Simulation summary

| compound | system | theory | remark | result |
|---|---|---|---|---|
| amorphous gallium zinc oxide with an atomic Ga:Zn ratio of 1:2 | O atom (of a hydroxyl; neighbours Ga at 1.88 Å (which has 4 O), Zn at 1.98 Å (4 O), Zn at 2.24 Å (5 O); H at 1.003 Å; 1.0 Å from the defect) at interstitial H (charge +1; as a hydroxyl; nearest metals Ga at 2.4 Å, Zn at 2.5 Å, Zn at 2.5 Å, Zn at 2.6 Å and Zn at 2.8 Å) | HSE06 ΔSCF on r²SCAN geometries | a learned potential made the glass; includes a lasting rearrangement of the glass; without the cell's charged background, about 0.2 eV higher per unit of positive charge | ΔE_B(O 1s) with respect to the pristine-film O average 1.94 eV |
| HfO2/In-terminated InAs(001) | O atom (bonded to 3 Hf at 2.00 to 2.11 Å; 1.7 Å into the amorphous HfO2 from the interface) in a stack | HSE06 ΔSCF | atoms' shifts narrowly missed their lab check; one small model of the interface | ΔE_B(O 1s) referenced to the average line position inside the a-HfO2 layer -0.40 eV |
| HfO2/SiO2/(001) Si heterostructure | O atom (bonded to 2 Si at 1.63 Å with an angle of 135°; 2.9 Å into the amorphous SiO2 from the Si/SiO2 interface at the channel's upper face) in a stack | PBEsol ΔSCF on HSE06 geometries | atoms' shifts narrowly missed their lab check; one small model of the interface | ΔE_B(O 1s) relative to the average inside the amorphous SiO2 on the upper channel face 0.02 eV; initial-state (IS) core-level shift ΔE_IS of O 1s, with the mean binding energy inside the amorphous SiO2 on the channel's top face taken as zero -0.03 eV; final-state contribution to the O 1s core-level shift relative to the mean line inside the amorphous SiO2 on the upper face of the channel 0.05 eV |
| SiO2 on 4H-SiC(0001) and (000-1) | O atom (bonded to 1 Si at 1.53 Å; 0.0 Å from the defect's centre; 3.4 Å into the amorphous SiO2 from the interface at the Si face (0001) of 4H-SiC) at an O dangling bond (backed by one Si) (charge -1; 3.4 Å into the amorphous SiO2 from the interface at the Si face (0001) of 4H-SiC) in a stack | HSE06 ΔSCF | atoms' shifts narrowly missed their lab check; one small model of the interface | O 1s binding energy shift with respect to the same atom without the defect -4.84 eV |
| c-boron nitride | O replacing N (ON), charge -1, atom: O with 3 B at 1.53 to 1.54 Å, part of the defect | HSE06 ΔSCF on r²SCAN geometries | such values missed their lab check | O 1s core-level shift with respect to O_N in the +1 charge state -2.13 eV |
| a-SiO2 (4.1 Si-CH3/nm²) | O atom (in a molecule with no bond to the surface; bonded to P) of intact adsorbed BuPO3H2, adsorbate coverage of 0.69 per nm² | r²SCAN ΔSCF on r²SCAN+rVV10 geometries | not checked against measurements; one small patch, and a learned potential made the glass | core-level O 1s binding-energy shift (relative to O bonded to P in gaseous BuPO3H2) -1.31 eV; initial-state part of the O 1s shift (relative to O bonded to P in gaseous BuPO3H2) -0.37 eV; final-state (screening) part of the O 1s shift (relative to O bonded to P in gaseous BuPO3H2) -0.94 eV |
| bare (111)-oriented copper surface | O atom (bonded to C and Si) of intact adsorbed Si(nPr)(OMe)3, adsorbate coverage of 0.67 per nm² | RPBE ΔSCF on r²SCAN+rVV10 geometries | not checked against measurements | core-level O 1s binding-energy shift (relative to O bonded to C and Si in gaseous Si(nPr)(OMe)3, after adding the adsorbate-free surface's work function) -0.12 eV |
| monoclinic zirconium oxide | Ga-vacancy pair (GaZr–VO), charge -1, on the O site with 3 Zr at 2.05 to 2.16 Å, atom: O with 1 Ga at 2.08 Å and 3 Zr at 2.20 to 2.27 Å, 2.1 Å from the defect | HSE06 ΔSCF on r²SCAN geometries | such values missed their lab check | O 1s core-level shift relative to the same site in the perfect crystal -0.43 eV; O 1s core-level shift with respect to the site-averaged pristine bulk value -0.18 eV |
| amorphous HfO2 on amorphous Al2O3 | O atom (bonded to 4 Hf at 2.11 to 2.59 Å; 4.5 Å from the defect's centre; 3.4 Å into the amorphous HfO2 from the interface) at an O vacancy (charge +1; spin moment 1 μB; 4.1 Å into the amorphous HfO2 from the interface) in a stack | HSE06 ΔSCF | atoms' shifts narrowly missed their lab check; one small model of the interface; the mean of any spin-split line; includes a wider rearrangement of the stack | E_B − ⟨E_B⟩ for O 1s (average taken inside the amorphous HfO2 without the defect) -0.09 eV |
| amorphous gallium zinc oxide with an atomic Ga:Zn ratio of 1:5 | O atom (of a hydroxyl; neighbours Zn at 1.92 Å (which has 4 O), Zn at 2.03 Å (4 O), Zn at 2.14 Å (4 O); H at 0.993 Å; 0.99 Å from the defect) at interstitial H (charge -1; as a hydroxyl; nearest metals Zn at 2.4 Å, Zn at 2.4 Å, Zn at 2.6 Å, Zn at 2.6 Å and Zn at 2.7 Å) | LAK ΔSCF on r²SCAN geometries | a learned potential made the glass; metals trap two of the electrons, and in HSE06 such forms are almost never as stable as charge +1; includes a lasting rearrangement of the glass; without the cell's charged background, about 0.2 eV higher per unit of positive charge | ΔE_B(O 1s) with respect to the pristine-film O average 1.41 eV |
| amorphous InGaZnO4 of low density (5.53 g/cm³) | O atom (neighbours Ga at 1.90 Å (which has 4 O), Ga at 1.95 Å (4 O), Zn at 2.09 Å (4 O), In at 2.31 Å (4 O); 2.86 Å from the defect) at an O vacancy (charge +2; the missing O was bonded to 1 In and 2 Ga; nearest metals In at 2.1 Å, Ga at 2.6 Å, Ga at 2.6 Å, In at 3.3 Å and Zn at 3.4 Å) | r²SCAN ΔSCF | not checked against measurements; a learned potential made the glass; without the cell's charged background, about 0.2 eV higher per unit of positive charge | ΔE_B(O 1s) with respect to the pristine-film O average 1.42 eV |
| bare (110)-oriented tungsten surface | O atom (in C5MoO5; bonded to C; one of 3 alike) of the adsorbed product of the step Mo(CO)6 → Mo(CO)5* + CO*, adsorbate coverage of 0.88 per nm² | PBEsol ΔSCF on r²SCAN+rVV10 geometries | not checked against measurements; the product may have lower forms; a charge-transfer final state, so the main line may lie higher | O 1s XPS chemical shift (work function of the adsorbate-free surface added) from O bound to C in gas-phase molybdenum hexacarbonyl -2.43 eV |